Relaxed structures from a DFT study of a 4-layer stack of GaSe in AbbA BaaB AccA CaaC stacking; sites lettered from the bottom, anions in capitals

They can include metastable forms, forms that only their symmetry keeps from distorting, and reference structures, such as a clean host or a free molecule. Many lattices were held, and may come from another functional.

A free-standing sheet (8 Ga and 8 Se atoms), relaxed in r2SCAN+rVV10:
16
Lattice="3.2484 -1.8754 0 3.2484 1.8754 0 0 0 43" pbc="T T F"
Se 0 0 7.01
Ga 2.166 0 8.172
Ga 2.166 0 10.605
Se 0 0 11.768
Se 2.166 0 15.096
Ga 0 0 16.259
Ga 0 0 18.691
Se 2.166 0 19.853
Se 0 0 23.148
Ga 4.331 0 24.31
Ga 4.331 0 26.742
Se 0 0 27.905
Se 4.331 0 31.231
Ga 0 0 32.394
Ga 0 0 34.827
Se 4.331 0 35.99

A free-standing sheet (8 Ga and 8 Se atoms), relaxed in rev-vdW-DF2:
16
Lattice="3.2759 -1.8914 0 3.2759 1.8914 0 0 0 43" pbc="T T F"
Se 0 0 6.997
Ga 2.184 0 8.18
Ga 2.184 0 10.631
Se 0 0 11.816
Se 2.184 0 15.07
Ga 0 0 16.254
Ga 0 0 18.705
Se 2.184 0 19.89
Se 0 0 23.11
Ga 4.368 0 24.294
Ga 4.368 0 26.745
Se 0 0 27.93
Se 4.368 0 31.185
Ga 0 0 32.369
Ga 0 0 34.821
Se 4.368 0 36.003

A free-standing sheet (8 Ga and 8 Se atoms), relaxed in optB86b-vdW:
16
Lattice="3.2677 -1.8866 0 3.2677 1.8866 0 0 0 43" pbc="T T F"
Se 0 0 7.002
Ga 2.178 0 8.187
Ga 2.178 0 10.634
Se 0 0 11.821
Se 2.178 0 15.076
Ga 0 0 16.263
Ga 0 0 18.71
Se 2.178 0 19.897
Se 0 0 23.105
Ga 4.357 0 24.291
Ga 4.357 0 26.738
Se 0 0 27.925
Se 4.357 0 31.178
Ga 0 0 32.365
Ga 0 0 34.812
Se 4.357 0 35.997

A free-standing sheet (8 Ga and 8 Se atoms), relaxed in LDA:
16
Lattice="3.2099 -1.8532 0 3.2099 1.8532 0 0 0 43" pbc="T T F"
Se 0 0 7.323
Ga 2.14 0 8.491
Ga 2.14 0 10.895
Se 0 0 12.065
Se 2.14 0 15.208
Ga 0 0 16.378
Ga 0 0 18.783
Se 2.14 0 19.954
Se 0 0 23.047
Ga 4.28 0 24.217
Ga 4.28 0 26.622
Se 0 0 27.792
Se 4.28 0 30.934
Ga 0 0 32.105
Ga 0 0 34.509
Se 4.28 0 35.676
